First-principles data

[PBEsol] Al6NbW in C2/m, at p = 8 GPa: lattice constant a = 9.057 Å, b-axis lattice constant = 3.787 Å, length of lattice vector c = 7.417 Å, crystal density = 6.278 g/cm³, avg. NN distance rNN = 2.640 Å, average W-site bond length (12 nearest neighbors) = 2.733 Å